DFT results

With r2SCAN meta-GGA, we obtain for the (110) surface of Mo4N3 [Imm2] (slab: large) a ΔE_ads(OH) at the r²SCAN level of -1.931 eV.
Calculations on the (11-21) surface of GdNiZn [P-62m] with r2SCAN meta-GGA yield a ΔE_ads(OH) at the r²SCAN level of -2.02 eV, a ΔE_ads(OOH) at the r²SCAN level of 1.94 eV and a r²SCAN relative adsorption energy ΔΔE_ads(OH − OOH) of -3.952 eV.
With r2SCAN meta-GGA, we obtain for the (121) GdNiO₃ surface [Pnma, #62] a ΔE_ads(OH) at the r²SCAN level of -0.79 eV, a ΔE_ads(OOH) at the r²SCAN level of 2.52 eV and a r²SCAN relative adsorption energy ΔΔE_ads(OH − OOH) of -3.312 eV.
With r2SCAN meta-GGA, we obtain for the (110) CuAl2-type FeGe₂ surface (slab: large) a ΔE_ads(OH) at the r²SCAN level of -0.30 eV.
With r2SCAN meta-GGA, we obtain for the (11-20) surface of Ti3Co4Ga [R-3m] a ΔE_ads(OH) at the r²SCAN level of -2.02 eV, a chlorine adsorption energy calculated with the r²SCAN functional of -2.50 eV and a r2SCAN adsorption energy of Cl relative to that of OH of -0.473 eV.
Calculations on the (010) Y₂Ni₂Au surface [Cmmm, #65] with r2SCAN meta-GGA yield a ΔE_ads(OH) at the r²SCAN level of -1.94 eV, a chlorine adsorption energy calculated with the r²SCAN functional of -2.74 eV and a r2SCAN adsorption energy of Cl relative to that of OH of -0.805 eV.
Calculations on the (101) Mg₃In₅ surface [I4/mmm, #139] with r2SCAN meta-GGA yield a ΔE_ads(OH) at the r²SCAN level of -1.53 eV, a ΔE_ads(OOH) at the r²SCAN level of 2.79 eV and a r²SCAN relative adsorption energy ΔΔE_ads(OH − OOH) of -4.328 eV.
Calculations on the (100) GdTiO₃ surface [Pnma, #62] with r2SCAN meta-GGA yield a ΔE_ads(OH) at the r²SCAN level of -2.55 eV.
Calculations on the (101̄2) HfZr₂C₃ surface [P3̄m1, #164] (slab: large) with r2SCAN meta-GGA yield a ΔE_ads(OH) at the r²SCAN level of -0.25 eV.
With r2SCAN meta-GGA, we obtain for the (101) Pt₃TlAs surface [P4/nmm, #129] (slab: large) a ΔE_ads(OH) at the r²SCAN level of 0.36 eV, a ΔE_ads(OOH) at the r²SCAN level of 3.46 eV and a r²SCAN relative adsorption energy ΔΔE_ads(OH − OOH) of -3.103 eV.
Calculations on the (100) PtSe₄ surface [P2₁/c, #14] (slab: large) with r2SCAN meta-GGA yield a ΔE_ads(OH) at the r²SCAN level of 1.35 eV, a ΔE_ads(OOH) at the r²SCAN level of 4.92 eV and a r²SCAN relative adsorption energy ΔΔE_ads(OH − OOH) of -3.566 eV.
Calculations on the (112̄0) Mn₂Co₄GaGe surface [R3̄m, #166] with r2SCAN meta-GGA yield a ΔE_ads(OH) at the r²SCAN level of -1.04 eV, a chlorine adsorption energy calculated with the r²SCAN functional of -1.99 eV and a r2SCAN adsorption energy of Cl relative to that of OH of -0.944 eV.
Calculations on the (131) Ti₃Ta₂B₆ surface [Cmmm, #65] (slab: large) with r2SCAN meta-GGA yield a ΔE_ads(OH) at the r²SCAN level of -1.699 eV.
Calculations on the (100) Ti₄WIr₃ surface [I4/mmm, #139] (slab: large) with r2SCAN meta-GGA yield a ΔE_ads(OH) at the r²SCAN level of -2.40 eV.
Calculations on the (010) Ba₂Cu₃ surface [Cmcm, #63] with r2SCAN meta-GGA yield a ΔE_ads(OH) at the r²SCAN level of -1.74 eV, a chlorine adsorption energy calculated with the r²SCAN functional of -3.02 eV and a r2SCAN adsorption energy of Cl relative to that of OH of -1.279 eV.
Calculations on Mg3Pd4Sb [R-3m] with r2SCAN meta-GGA yield a ΔE_ads(OH) at the r²SCAN level of -1.18 eV, a ΔE_ads(OOH) at the r²SCAN level of 2.51 eV and a r²SCAN relative adsorption energy ΔΔE_ads(OH − OOH) of -3.686 eV.